harmonic transition-state theory on optB88-vdW//rev-vdW-DF2 predicts that the decomposition of adsorbed CHNH2 to adsorbed CHNH and adsorbed H on the silicon-terminated (10-11) face of hexagonal MoSi2 (remark: the same calculation in rev-vdW-DF2 missed its lab check on barriers) has a lg(k_fwd/s⁻¹) at 200 °C of 4.4, a lg(k_fwd/s⁻¹) at 300 °C of 5.9, a lg(k_fwd/s⁻¹) at 400 °C of 7.0 and a base-10 logarithm of the per-site reverse rate constant in s⁻¹ at 300 °C and unit coverages of -1.2.
rev-vdW-DF2 gives Cd-for-Sn substitution in a freestanding 1T-phase SnSe2 monolayer (remark: such values missed their lab check) a (0/−) defect level above the top of the valence band of 0.70 eV, a (0/−) defect level below the bottom of the conduction band of 0.01 eV, an ε(0/-1) − E_vac of -5.48 eV, a (−/2−) defect level above the top of the valence band of 1.24 eV, a (−/2−) defect level below the bottom of the conduction band of -0.52 eV and an ε(-1/-2) − E_vac of -4.94 eV.
rev-vdW-DF2 predicts that the reaction SiHCl3* → SiHCl2* + Cl* on Ru(0001) (remark: not checked against measurements) has a surface reaction energy ΔE, each adsorbate in its own cell of -2.79 eV.
optB88-vdW//rev-vdW-DF2 gives *HCOOH + *Cl → *HCOO + *HCl on W(110) (remark: not checked against measurements) a surface reaction energy ΔE, each adsorbate in its own cell of 1.25 eV.
transition-state theory on ωB97M-V//r2SCAN+rVV10 predicts that the reaction O-H* + GaCl3 → O-GaCl2* + HCl on a-Al2O3 with an OH site density of 7.2 sites/nm² (lateral cell area 1.11 nm², under 10 Pa of gas) (remark: r2SCAN+rVV10 missed its lab check on sticking probabilities; one patch of a glass that a learned potential made; other bonds change too; the saddle covers only part of the step; the slab has a lower form; with estimated vibrations) has a log10 k_r (reverse reaction, k_r in s⁻¹) at 250 °C of 10.3 and a log10 of the reactive sticking coefficient at 250 °C of 0.0.
ωB97M-V//ωB97X-D3(BJ) predicts that dissociative electron capture by SeH(SiH3) in the gas phase giving SeH + SiH3⁻ (remark: not checked against measurements) has a minimum energy thermochemically required for the reaction at 0 K of 1.76 eV.
r2SCAN+rVV10 gives the reaction Ge2H6(g) → GeH3* + GeH3* (dissociative adsorption) at the two atoms of one dimer (bare Si and bare Si) on otherwise H-covered Si0.25Ge0.75(001)-2×1 (2.51 nm² cell) (remark: not checked against measurements; one random arrangement of the alloy) a pre-reaction adsorption energy, negative when bound of -0.53 eV and a ΔE_rxn from the separated reactants to the product, at the most favourable site found of -2.62 eV.
HSE06 (relaxed in HSE06) gives the F_O defect in amorphous InGaZnO4 with a low mass density of 4.75 g cm⁻³ (O site with Ga–O = 1.82 Å and In–O = 2.06, 2.11 Å before defect formation) (remark: a learned potential made the glass; not checked against measurements; one site in one model) a reaction energy for filling the oxygen vacancy with ½F2 (charge state 0 → +1, Fermi level at the CBM, negative if favorable) of -3.84 eV and a reaction energy for filling the oxygen vacancy with ½F2 (charge state +2 → +1, Fermi level at the CBM, negative if favorable) of -4.45 eV.
LAK on r2SCAN geometries predicts that a Zn atom (bonded to 4 O; to 5 O without the defect; 3.54 Å from the defect) at an O vacancy holding one H (charge -1; as H on metal; the missing O was bonded to 2 In, 1 Ga and 1 Zn; nearest metals Zn at 1.9 Å, In at 2.0 Å, In at 2.5 Å, Ga at 2.6 Å and Zn at 3.2 Å) in amorphous 2:1:2 indium-gallium-zinc oxide (remark: such values missed their lab check; a learned potential made the glass; metals trap two of the electrons, and in HSE06 such forms are almost never as stable as charge +1) has a ⁶⁷Zn quadrupole coupling constant (C_Q) of 26.8 MHz.
r²SCAN predicts that the Br–vacancy complex in Ir (Fm-3m) (relative to the vacancy-free host, Br adjacent to 12 Ir, HBr as Br source and H2 as by-product) (remark: not checked against measurements) has a heat of solution without zero-point correction of 5.39 eV and a solution energy E_sol including zero-point energy of 5.37 eV.
LAK on r2SCAN geometries predicts that In2O3:Ge (Ia-3, [Ge] = 9.5×10²⁰ cm⁻³, 3.12% of In sites) (neutral dopant in a periodic supercell, site coordinated by 6 O, undoped r2SCAN lattice parameters, site symmetry -3, without SOC) (remark: not checked against measurements; another form is close in energy, and other methods may prefer it) has an E_V(doped) − E_V(undoped) with the host cores aligned of -0.012 eV, a retained spectral weight at the valence band maximum (VBM) of 92 %, a Ge character of the VBM of 0.0 %, a doping-induced conduction band edge shift (aligned at the host cores) of -0.108 eV, an unfolded weight at the conduction band edge E_c of 98 % and a Ge character of the CBM of 2.3 %.
PBEsol (partly with r2SCAN force constants) + T-matrix and Boltzmann transport gives H at an interstitial site (H_i) in β-Si3N4 (defect charge +1, conc. 1E20 cm-3, temp. 300 K, relaxation-time approx., w/o free-carrier scattering) (remark: the same calculation in r2SCAN missed its lab check on dopants that give free carriers; the defect's scattering is probably a little low; this method makes the pure crystal's conductivity far too high) a 50% accumulation frequency of the lattice thermal conductivity of 4.5 THz and a phonon mean free path Λ corresponding to a normalized cumulative thermal conductivity of 50% of 230 nm.